Calculated properties

SrSn (Cmcm)
functional: r2SCAN+rVV10
density ρ: 4.99 g cm⁻³
energy relative to the most stable decomposition products: -76 meV atom⁻¹
cohesive energy: 3.52 eV/atom
N(E_F): 0.38 per eV per atom
experiment: density = 5.02 g/cm³ (CrB type, X-ray diffraction)

Sc5TiN6 (P-1, triclinic), NSP calculation
functional: r2SCAN
density ρ: 4.50 g cm⁻³
cohesive energy: 6.60 eV/atom
N(E_F): 0.156 per eV per atom

BaSi3O4 (P-62c, hexagonal)
functional: r2SCAN
density ρ: 3.89 g cm⁻³
energy relative to the most stable decomposition products: 592 meV atom⁻¹
cohesive energy: 5.43 eV/atom

Ta2PdSe4S2 (C2/m, monoclinic)
functional: r2SCAN+rVV10
density ρ: 7.37 g cm⁻³
energy relative to the most stable decomposition products: 6 meV atom⁻¹
cohesive energy: 5.08 eV/atom
N(E_F): 0.16 per eV per atom

WHg7As8P8 (P1, triclinic)
functional: r2SCAN+rVV10
density ρ: 7.16 g cm⁻³
energy relative to the most stable decomposition products: 258 meV atom⁻¹
cohesive energy: 2.57 eV/atom
N(E_F): 0.05 per eV per atom

Ge3Te4 (R-3m, rhombohedral)
functional: r2SCAN+D4
density ρ: 6.31 g cm⁻³
energy relative to the most stable decomposition products: 36 meV atom⁻¹
N(E_F): 0.59 per eV per atom

KYCu2O4 (P4/mmm, tetragonal)
functional: r2SCAN
density ρ: 5.09 g cm⁻³
energy relative to the most stable decomposition products: 6 meV atom⁻¹
cohesive energy: 4.91 eV/atom

Li4Mn3Ti5O16 (Pm, monoclinic)
functional: r2SCAN+U
density ρ: 3.82 g cm⁻³
energy relative to the most stable decomposition products: 22 meV atom⁻¹

BiSiTe3 (P-31m, trigonal)
functional: optB86b-vdW
density ρ: 6.17 g cm⁻³
energy relative to the most stable decomposition products: -38 meV atom⁻¹

Mg4Te3Se (P-4m2)
functional: r2SCAN+rVV10
density ρ: 3.69 g cm⁻³
energy relative to the most stable decomposition products: 18 meV atom⁻¹
cohesive energy: 3.30 eV/atom

ZnMnCl4 (R-3m, rhombohedral)
functional: r2SCAN+U+rVV10
density ρ: 3.32 g cm⁻³
energy relative to the most stable decomposition products: 14 meV atom⁻¹

Sr2MnTiO5 (Ima2, orthorhombic)
functional: r2SCAN+U
density ρ: 4.82 g cm⁻³
energy relative to the most stable decomposition products: 42 meV atom⁻¹

BaHgO2 (R-3m, rhombohedral)
functional: r2SCAN
density ρ: 6.44 g cm⁻³
energy relative to the most stable decomposition products: -171 meV atom⁻¹
cohesive energy: 3.82 eV/atom

La2MgIrO6 (P21/c)
functional: r2SCAN
density ρ: 7.90 g cm⁻³
energy relative to the most stable decomposition products: -18 meV atom⁻¹
cohesive energy: 6.14 eV/atom

YTiGe (I4/mmm, tetragonal), NSP calculation
functional: r2SCAN+rVV10
density ρ: 5.56 g cm⁻³
cohesive energy: 5.19 eV/atom
N(E_F): 1.445 per eV per atom

Sb3AsTe3 (R-3m, rhombohedral)
functional: r2SCAN+rVV10
density ρ: 6.39 g cm⁻³
energy relative to the most stable decomposition products: 22 meV atom⁻¹
cohesive energy: 2.78 eV/atom
N(E_F): 0.04 per eV per atom

VCo2Ni (R-3m)
functional: r2SCAN
density ρ: 8.69 g cm⁻³
energy relative to the most stable decomposition products: 14 meV atom⁻¹
cohesive energy: 4.81 eV/atom
N(E_F): 0.61 per eV per atom

La3Zn11 (Immm, orthorhombic)
functional: r2SCAN+rVV10
density ρ: 7.11 g cm⁻³
energy relative to the most stable decomposition products: 22 meV atom⁻¹
cohesive energy: 2.58 eV/atom
N(E_F): 0.48 per eV per atom

RbAgZrS3 (P2_1/m, monoclinic)
functional: r2SCAN
density ρ: 4.23 g cm⁻³
energy relative to the most stable decomposition products: -32 meV atom⁻¹
cohesive energy: 4.42 eV/atom

L12 Fe3Ga
functional: r2SCAN
density ρ: 8.17 g cm⁻³
energy relative to the most stable decomposition products: -27 meV atom⁻¹
cohesive energy: 4.33 eV/atom
N(E_F): 0.38 per eV per atom

oP10-iron tetraboride
functional: r2SCAN
density ρ: 4.63 g cm⁻³
energy relative to the most stable decomposition products: 14 meV atom⁻¹
cohesive energy: 5.98 eV/atom
N(E_F): 0.29 per eV per atom

EuMgPd (Pnma, orthorhombic)
functional: r2SCAN+rVV10
density ρ: 6.80 g cm⁻³
energy relative to the most stable decomposition products: -28 meV atom⁻¹
cohesive energy: 3.47 eV/atom
N(E_F): 0.60 per eV per atom

La2CuS4 (P2_1/c, monoclinic)
functional: r2SCAN
density ρ: 5.03 g cm⁻³
energy relative to the most stable decomposition products: 1 meV atom⁻¹
cohesive energy: 5.25 eV/atom

SnTa3S6 (P6_3/mcm, hexagonal)
functional: r2SCAN
density ρ: 6.69 g cm⁻³
energy relative to the most stable decomposition products: -34 meV atom⁻¹
cohesive energy: 5.62 eV/atom
N(E_F): 0.25 per eV per atom